First-principles data

compound, case, method, remark, shortest bond length Cl-Pt (to the surface) [Å], longest bond length Cl-Pt (to the surface) [Å], height above the adsorbate-free surface's top heavy atom [Å]
clean Pt(111), "Cl atom (bonded to 3 Pt of the surface) of the adsorbed product of the step WCl5 → WCl4* + Cl*, adsorbed at a surface density of 0.94 × 10¹⁴ per cm²", r2SCAN+rVV10, the program warned about the relaxation's electronic state; the product may have lower forms, 2.45, 2.49, 1.8